Computed values

DFT (r2SCAN) gives tialite (dialuminium titanium pentaoxide) (ε_biax = +2.4% in the (001) plane, all other strains zero) a m_e* of 2.83 m_e.